First-principles data

formula  space group  functional  result
Li₆Te₂S  I4/mmm, tetragonal  r²SCAN  hole mass (in the ab plane) 0.60 m_e; hole mass (along c) 1.3 m_e
type-II clathrate Na₂CsGe₁₇  -  r²SCAN  electrons per atom (filled shells, Cs 5p) 6.0; band centre from the Fermi level (filled shells, Cs 5p) -10.42 eV; electrons per atom (filled shells, Ge 4s) 1.4; band centre from the Fermi level (filled shells, Ge 4s) -9.54 eV; electrons per atom (filled shells, Ge 4p) 2.7; band centre from the Fermi level (filled shells, Ge 4p) -4.31 eV
lithium hexafluoromanganate(IV) (Li₂MnF₆)  P-3m1, trigonal  r2SCAN+U shifted to the HSE06 gap  onset of direct absorption at 1 per μm 5.43 eV; calculated onset above band gap 0.30 eV; onset of direct absorption at 10 per μm 5.63 eV; direct absorption at 589 nm 0.00 per μm; efficiency of an ideal solar cell 0.5 μm thick by direct absorption 0.0 %
titanium monosilicide (TiSi)  Cmcm, orthorhombic  r²SCAN  elastic constant (C44) 78.2 GPa; elastic constant (C55) 163 GPa; elastic constant (C66) 75.3 GPa
PtPd₂Si  Fmmm, orthorhombic  r²SCAN  calculated band gap 0.00 eV
Zn₅Au₃Ag  P6₃/mcm, hexagonal  r²SCAN  states at the Fermi level per eV per atom of its element (Ag 4d) 0.025; states at the Fermi level per eV per atom of its element (Au 5d) 0.038; states at the Fermi level per eV per atom of its element (Zn 3d) 0.004
Hf3CoBi  P21/m  r²SCAN  mean Bader basin volume (Hf) 17.6 Å³; mean Bader basin volume (Co) 17.7 Å³; mean Bader basin volume (Bi) 33.1 Å³
InHf₄GeC₂  P-6m2, hexagonal  r²SCAN  states at Fermi level with spin-orbit coupling 0.35 per eV per atom